hydroxylated monoclinic HfO2 (001) slab, 7.6 bridging OH per nm², 5.7 OH per nm² replaced by F, lateral cell area of 1.05 nm²; r2SCAN+rVV10; avg. Bader partial charge prior to modification, surface Hf binding 1 added F: 2.70 e; post-modification mean Bader charge of surface Hf bound to 1 added F: 2.73 e; avg. Hf-O back bond length, surface before modification, intact bonds, surface Hf with 1 added F: 2.123 Å; ⟨d(Hf–O)⟩ of the intact back bonds after modification for surface Hf bonded to 1 of the added F atoms: 2.121 Å
C2H2 adsorbed on the Al/Co-terminated CoAl(110) surface; RPBE//rev-vdW-DF2 (remark: the same calculation in rev-vdW-DF2 missed its lab check); adsorption energy ΔE_ads (exothermic negative): -2.31 eV; E_form using CH4 gas and H2 gas as references: 2.22 eV
reaction Rh(hfac)(CO)2* + O* → Rh(CF3C(O)CC(CF3)O)(CO)2* + OH* on Rh(211), hfac: hexafluoroacetylacetonate; optB88-vdW//rev-vdW-DF2 (remark: this method puts whole depositions too far uphill); reaction energy E_rxn, non-interacting separate adsorbates: -0.21 eV
alpha-quartz SiO2 (space group P3221), Bi on Si's site, in its lowest form at each charge; DD-r2SCAN (remark: not checked against measurements); relaxation volume at charge +1, Fermi level at the top of the valence band: 4.5 Å3; trace of the relaxation volume tensor for q = +1, E_F at the CBM: 25.2 Å3; dΔE_f/dε for (001) in-plane biaxial strain (positive in tension), q = +1, ε_F = 0 at the VBM: -9 meV/%; strain derivative of the defect formation energy for uniaxial stress along [100] (tensile strain positive), charge state +1, E_F at the VBM, minimum over defect orientations: -19 meV/%; strain coefficient of the formation energy (tension positive) for uniaxial loading along [100] with free lateral relaxation, most positive over orientations, charge +1, Fermi level at E_V: 26 meV/%
H-covered GaN(000-1), reaction SiH4(g) + H* → SiH3* + H2(g) (exchange with a surface group; the molecule's H atom bonds to the surface group's H atom, and the rest of the molecule stays on the surface) at a surface N atom, H on three top atoms in four, 1.05 nm² cell; r2SCAN+rVV10 (remark: not checked against measurements); activation energy from the adsorbed state: 0.74 eV; apparent barrier referenced to separated reactants: 0.30 eV; reverse barrier from the adsorbed products: 0.71 eV; effective energy barrier including the desorption step (largest climb from any state to any later state): 0.74 eV
InGaZnO4 in a low-density amorphous state at 5.24 g/cm³, O atom (bonded to 1 In, 1 Ga and 2 Zn; 2.66 Å from the defect) at an O vacancy holding one H (charge +1; as H on metal; the missing O was bonded to 2 Ga and 1 Zn; nearest metals Ga at 1.7 Å, Zn at 1.8 Å, Ga at 2.8 Å, Zn at 3.4 Å and Ga at 3.7 Å); DFT-r2SCAN (remark: not checked against measurements; a learned potential made the glass; the structure isn't a minimum in HSE06; includes a lasting rearrangement of the glass; without the cell's charged background, about 0.2 eV higher per unit of positive charge; with the core hole its sign may differ); initial-state ΔBE(O 1s) vs. the O mean in the defect-free film: 0.10 eV; defect-induced initial-state shift in the O 1s binding energy of the same atom: 0.12 eV
Si(100)-(2×1), with one F on each dimer atom, etch step (*Si)SiF3 + H(g) → *Si• + SiHF3(g) (H• breaking the last Si-Si back bond; once the site has reacted with 2 F2), 1.18 nm² cell; r2SCAN+rVV10 (remark: not checked against measurements); energy of adsorption before the reaction step (negative if bound): -0.04 eV; reaction energy from the separated reactants to the separated products: -1.59 eV; energy of reaction from the isolated reactants to the adsorbed products, without desorption: -2.11 eV; energy to desorb the gaseous product: 0.52 eV
amorphous porous organosilicate (SiCOH) with a 2:3 molar ratio of methyl groups to silicon (Si27C18O45H54 structural model), reaction Si-O + NH3 → Si-NH2 + H-O of one molecule with one Si-O bond, one site picked for a low-lying TS, d(Si–O) = 1.64 Å, ∠Si–O–Si = 128°, attacked Si bound to 3 O + 1 C, leaving O to 2 Si; r2SCAN on r2SCAN+rVV10 geometries (remark: the same calculation in r2SCAN+rVV10 missed its lab check on reaction energies; the glass is a bond-switching model); reaction energy relative to the gas-phase molecule and the pristine glass (negative = exothermic): 0.21 eV
bare Mo(110), C atom (bonded to 3 H and Si; one of 3 alike) of intact adsorbed SiMe3(NMe2), coverage 0.89 per nm²; r2SCAN+rVV10 (remark: at best metastable, as a reacted form is lower); shortest C–H bond: 1.09 Å; maximum C–H bond length: 1.10 Å; bonded C–Si distance: 1.86 Å; vertical position with respect to the top non-H surface atom prior to adsorption: 3.3 Å
W(CO)6 on the bare In2O3(111) surface, bixbyite structure, molecular adsorption, coverage 0.56 nm⁻²; RPBE-D3//r2SCAN+rVV10 (remark: not checked against measurements; the gap nearly closes, so it's sensitive to the cell and method; a bond of the surface opens); adsorbate binding energy E_b (more negative = stronger binding): -0.37 eV
non-crystalline In–Ga–Zn oxide with [In]:[Ga]:[Zn] = 4:2:3, O atom (bonded to 1 In, 1 Ga and 1 Zn; 2.97 Å from the defect) at an O vacancy (charge 0; the missing O was bonded to 1 In and 2 Ga; nearest metals Ga at 1.5 Å, In at 1.7 Å, Ga at 2.9 Å, In at 3.0 Å and Zn at 3.2 Å); DFT-r2SCAN (remark: such values missed their lab check; a learned potential made the glass); ¹⁷O C_Q: 4.76 MHz; asymmetry η_Q of the quadrupole coupling tensor: 0.47
tricarbonyl(2,3-dimethylbutadiene)ruthenium adsorbed on amorphous Si3N4 with 4.3 NH2 and 4.3 NH per nm², molecular adsorption, coverage 0.86 nm⁻²; ωB97M-V//r2SCAN+rVV10 (remark: not checked against measurements; one small patch, and a learned potential made the glass; the surface is metastable, as it has a lower form); adsorbate binding energy E_b (more negative = stronger binding): -0.78 eV
WO(OH)* dissociation into WO* and OH* on W(110); r2SCAN+rVV10//rev-vdW-DF2 (remark: this method puts whole depositions too far uphill); reaction energy E_rxn, non-interacting separate adsorbates: 0.76 eV
Cp adsorbed on Ni/Si-terminated NiSi(111); rev-vdW-DF2; shortest C-Si distance (adsorbate C, surface Si): 1.91 Å; maximum C–C bond distance in the adsorbate: 1.56 Å
bilayer of a-HfO2 on top of a-InGaZn4O7, Hf atom (bonded to 7 O at 2.04 to 2.63 Å; 3.1 Å into the amorphous HfO2 from the interface) in a stack; DFT-HSE06 (remark: one small model of the interface); Hf IAO charge (ground state): 1.43 e
P21/c HfO2 doped with 50% Zr on cation sites, the dopants filling adjacent cation planes in turn perpendicular to the b axis of the polar phase, no external stress, supercell composition Hf16Zr16O64; DFT (LDA) (remark: not checked against measurements); mean optical dielectric constant: 5.14
hafnium nitride (space group Fm-3m), Mn diffusing by the vacancy mechanism, substituting for Hf, as a complex with a vacant Hf site; optB86b-vdW on r2SCAN geometries (remark: not checked against measurements; activation energies built on it missed their lab check); 3D migration barrier: 3.38 eV; energy of the highest solute–vacancy exchange transition state above the lowest-energy solute–vacancy pair: 1.14 eV
aqueous reaction Si(NH2)(OH)2-N(SiH3)2 + HF2⁻ (Si–N scission, SiN_x cluster model), plus 3 explicit H2O, etchant conc. 1 M, proceeding associatively; PBE0-D3(BJ)/SMD//B3LYP-D4 (remark: this method missed its lab check; the change with temperature is unreliable; probably overstates the barrier, as another protonated group would leave first; ωB97M-V's Si-N barriers are far below those from measured etch rates); lg(k/s⁻¹) per bond from Eyring theory at 80 °C and c(etchant) = 1 mol/L: 4.5
reaction SbF2Br(g) → SbF2(g) + Br(g); CCSD(T)//ωB97X-D3(BJ) (remark: not checked against measurements); bond dissociation energy D_0: 3.01 eV
copper (space group Fm-3m), (111) cleavage through a layer of substitutional Nb on Cu sites, Γ_Nb = 4.52 nm⁻² (1 per 4 primitive 2D cells), cell charge q = 0, cleaved between atomic planes spaced by 2.06 Å; DFT-r2SCAN (remark: not checked against measurements); rigid ΔW_sep per Nb atom (doped minus pure crystal): -0.04 eV; critical cleavage stress σ_c for rigid separation: 22.0 GPa; relative change in peak traction with respect to the pure crystal: -1.1 %
gaseous Pt(C2H4)(CO)2, name: dicarbonyl(ethylene)platinum; binary-encounter-Bethe (BEB) theory on Hartree-Fock orbitals with an ωB97M-V threshold (remark: not checked against measurements; Hartree-Fock's electronic state may differ from DFT's); total ionization cross section at an incident electron energy of 10 eV: 0.112 Å²; total ionization cross section at an incident electron energy of 12 eV: 0.733 Å²; total ionization cross section at an incident electron energy of 15 eV: 2.24 Å²; total ionization cross section at an incident electron energy of 20 eV: 5.02 Å²; total ionization cross section at an incident electron energy of 30 eV: 9.97 Å²; total ionization cross section at an incident electron energy of 50 eV: 14.4 Å²
c-boron arsenide, Ti at the B position (Ti(B)), neutral charge state, 1 unpaired electron, off-site Ti, resembling a vacancy–interstitial pair; DFT-HSE06 (remark: its small supercell probably lowers the symmetry; rough, as its electronic state depends on the k-points); d(Ti–B) for the nearest B atom among the neighbours of Ti and of its original site: 2.18 Å; stretching constant k(Ti–B) for the nearest B among atoms neighboring Ti or its starting site: 5.3 eV/Å²; 2nd shortest Ti–B distance, counting neighbors of Ti and of its unrelaxed position: 2.21 Å; k_stretch(Ti–B) for the 2nd nearest B neighbouring Ti or its starting site: 6.2 eV/Å²; Ti–B distance for the 3rd nearest B atom among the neighbors of Ti and of its initial site: 2.25 Å; Ti–B bond-stretching force constant (3rd closest B atom among the neighbours of Ti and of its original site): 5.7 eV/Å²
otherwise H-passivated Si(001)-2×1 surface, reaction SiCl4(g) → SiCl3* + Cl* (dissociative adsorption; SiCl3 goes to the Ge atom and Cl to the Si atom) at neighbouring atoms of two dimers in one row (bare Si and bare Ge), 2.36 nm² slab cell; RPBE//r2SCAN+rVV10 (remark: not checked against measurements); energy of adsorption before reaction, with negative values for bound states: 0.20 eV; reaction energy relative to the separated reactants: -1.60 eV
F⁻ formation via the gas-phase ion-pair process IF + e → F⁻ + I⁺ + e; PBE0-D3(BJ)//ωB97X-D3(BJ) (remark: not checked against measurements); 0 K thermochemical threshold energy: 9.76 eV